Cu7Al [P-6m2] was studied in DFT-PBEsol, where its resistivity from phonons at 300 K (in the basal plane) equals 4.088 μΩ cm, its resistivity from phonons at 300 K (along c) equals 2.994 μΩ cm, its electron-phonon coupling constant λ equals 0.176 and its electrons' mean free path at 300 K equals 25.54 nm.
Within DFT-PBEsol, rhombohedral elemental rhodium (Rh) [No. 166] is found to have a resistivity from phonons at 300 K (in the basal plane) of 8.456 μΩ cm, a resistivity from phonons at 300 K (along c) of 8.672 μΩ cm, an electron-phonon coupling constant λ of 0.474 and an electrons' mean free path at 300 K of 5.566 nm. Measurements on Rh (Fm-3m) find an electron–phonon coupling constant of 0.27 (empirical, from tunnelling, Tc and specific heat). Measurements on Rh (fcc, Fm-3m) find a resistivity of 4.7 μΩ cm (293 K). Measurements on Rh (phase not stated) find a resistivity of 4.3 μΩ cm (293 K, soft).
Y2HfNbSi2 [P-4m2] was studied in DFT-r2SCAN, where its resistivity from phonons at 300 K (in the basal plane) equals 46.21 μΩ cm, its resistivity from phonons at 300 K (along c) equals 123.0 μΩ cm, its electron-phonon coupling constant λ equals 0.308 and its electrons' mean free path at 300 K equals 4.643 nm.
Within DFT-r2SCAN, rhombohedral YLaSbTe [No. 160] is found to have a resistivity from phonons at 300 K (in the basal plane) of 22.67 μΩ cm, a resistivity from phonons at 300 K (along c) of 22.04 μΩ cm, an electron-phonon coupling constant λ of 0.255 and an electrons' mean free path at 300 K of 9.460 nm.